Calculated properties

HSE06 on HSE06+D3(BJ) geometries run on amorphous HfO2/monolayer WSe2 stack, Se atom (bonded to 3 W at 2.51 to 2.53 Å and 1 Hf at 3.33 Å; 1.6 Å into the monolayer WSe2 from the interface) in a stack (remark: one small model of the interface) finished: ground-state IAO charge of Se = -0.15 e